RuO(PhEt) adsorbed on Ru(10-11), PhEt: ethylbenzene | rev-vdW-DF2 | nearest-neighbor distance from adsorbate Ru to surface Ru 2.53 Å | shortest interfacial C–Ru bond, adsorbate C to surface Ru 2.16 Å | shortest interfacial O–Ru bond, adsorbate O to surface Ru 2.04 Å | longest C–C bond in the adsorbed species 1.53 Å | Ru–C bond distance in the adsorbate 2.44 Å | Ru–O bond distance in the adsorbate 1.99 Å